First-principles data

compound & case & theory & remark & result \\
\hline
O vacancy near the amorphous HfO$_2$/amorphous SiO$_2$ interface (model 2) & 1.0 Å deep in a-HfO$_2$, measured from interface 1 & HSE06 hybrid DFT & one site in one model; this method missed its lab check & transition level above valence band of amorphous HfO2 (+1/0) 3.87 eV \\
an O vacancy with added H near the interface of amorphous HfO2 on amorphous Al2O3 & 0.1 Å into the amorphous Al2O3 from interface 1 & r2SCAN meta-GGA & one site in one model; one charge is only metastable; the glass itself may hold the carrier; the passivant doesn't stay bonded at the defect; the defect moves or rebonds away from this site; a nearby site is lower; a lower state of another sort isn't counted; includes a wider rearrangement of the stack; its depth differs with its charge; the same calculation in HSE06 missed its lab check & transition level above valence band of amorphous HfO2 (+3/+2) 4.64 eV \\